Computed values

a-InGaZnO4 cooled at a rate of 270 × 10¹² K/s, O atom (bonded to 1 In and 3 Ga; to 1 In and 2 Ga without the defect; 3.15 Å from the defect) at an O vacancy (charge +2; the missing O was bonded to 1 In, 2 Ga and 1 Zn; nearest metals Ga at 2.1 Å, In at 2.2 Å, Ga at 2.3 Å, Zn at 2.4 Å and Ga at 3.6 Å) by HSE06 on r2SCAN geometries (remark: such values missed their lab check; a learned potential made the glass; the sign means little, as η is near 1) -> ¹⁷O NMR quadrupolar coupling parameter C_Q -2.69 MHz
Pd5TlSe (P4/mmm), r2SCAN structure by r2SCAN + Boltzmann transport with a constant relaxation time (remark: this method missed its lab check on Hall coefficients for a constant mean free path) -> low-field Hall coefficient R0 for H ∥ a at T = 295 K -0.365 ×10⁻¹⁰ m³/C, normal Hall coefficient at 295 K in a weak magnetic field parallel to c (negative for n-type conduction) -4.03 ×10⁻¹⁰ m³/C, direction-averaged ordinary low-field Hall coefficient RH at 295 K (negative for electrons) -1.59 ×10⁻¹⁰ m³/C
the gas-phase abstraction Ru(C2H5)Cp(CO)2 + NH2 → Ru(C2H4)Cp(CO)2 + NH3 by transition-state theory with Eckart tunneling on ωB97M-V//ωB97X-D3(BJ) (remark: not checked against measurements) -> decadic logarithm of the reaction rate constant in cm³ per molecule per second at 100 °C in the high-pressure limit -16.3, decadic logarithm of the reaction rate constant in cm³ per molecule per second at 200 °C in the high-pressure limit -15.8, decadic logarithm of the reaction rate constant in cm³ per molecule per second at 300 °C in the high-pressure limit -15.4, decadic logarithm of the reaction rate constant in cm³ per molecule per second at 400 °C in the high-pressure limit -15.1
a-SiO2 (4.1 OH/nm²), reaction Ru(tmm)(CO)3 → Ru(tmm)(CO)2* + CO (Ru(tmm)(CO)3 = tricarbonyl(trimethylenemethane)ruthenium) at a full inhibitor layer of 2,2,6,6-tetramethyl-3,5-heptanedione (enol) (bound by Hthd + OH* → C11H19O2* + H2O; 1.4 per nm²), less one molecule per cell,, 1.45 nm² cell, gas at 10 Pa by transition-state theory on rev-vdW-DF2//r2SCAN+rVV10 (remark: not checked against measurements; from a constrained structure, not a true saddle; one patch of a glass that a learned potential made; the constraint may raise the top; the slab has a lower form; with estimated vibrations) -> log10 of the net turnover frequency in s⁻¹ at 150 °C, neglecting competing reactions -21.3, log10 of the net turnover frequency in s⁻¹ at 250 °C, neglecting competing reactions -17.6, log10 of the net turnover frequency in s⁻¹ at 350 °C, neglecting competing reactions -15.0
CH3F* → CH3* + F* on the Si-terminated C54-TiSi2(111) surface by harmonic transition-state theory on r2SCAN+rVV10//rev-vdW-DF2 (remark: the same calculation in rev-vdW-DF2 missed its lab check on barriers) -> log10(kf/s⁻¹) at 200 °C 3.4, log10(kf/s⁻¹) at 300 °C 5.0, log10(kf/s⁻¹) at 400 °C 6.1, common logarithm of the rate constant of the back reaction in s⁻¹ per site, at 300 °C and unit coverages -10.3, log10 of the probability of reaction per surface impingement from the gas at 300 °C -7.4
two-atom system of uncharged F and Sr in free space, lowest electronic state found, the interaction energy over the bare nuclei's repulsion by scalar-relativistic r2SCAN (remark: not checked against measurements) -> screening function at an interatomic distance of 1 Å 0.0100, screening function at an interatomic distance of 1.1 Å 0.00665, screening function at an interatomic distance of 1.2 Å 0.00426, screening function at an interatomic distance of 1.3 Å 0.00248, screening function at an interatomic distance of 1.4 Å 0.00109, screening function at an interatomic distance of 1.5 Å 1.35e-05
CaHfO3 in its perovskite form, (110) film at +2% biaxial strain, space group Pnma, pseudocubic axes a ≤ b by LDA (remark: not checked against measurements) -> unit cell parameter a 3.929 Å, b 3.929 Å, c-axis length 4.016 Å, formula-unit volume 61.94 Å3, average cation–anion–cation bond angle between linked octahedra 145.3 degrees, maximum angular distortion of the unit cell from 90° 2.6 degrees
amorphous organosilica (SiCOH) with a quarter of its siloxane linkages replaced by Si-CH2-Si (represented by Si32C16O48H32), reaction Si-O + H2O → Si-OH + H-O of one molecule with one Si-O bond, at the bond with the lowest transition state found by r2SCAN+rVV10 (remark: barely checked against measurements; the glass is a bond-switching model; probably about 0.2 eV too low, to judge by coupled cluster on molecules) -> reaction barrier measured from the molecule's most stable state beside the bond 1.27 eV